Calculated properties

When Ti15In6Bi2As (space group No. 69) is calculated with hybrid DFT (HSE06) (remark: doubtful: it includes the strain energy of another functional's geometry), the mixing energy relative to Ti5In2Bi and Ti5In2As in the I4/mmm structure is 2.905 meV per atom.